FeRu3 [C2/m] / r2SCAN (remark: not the ground state) / mean distance between the iron site and the 12 closest atoms: 2.663 Å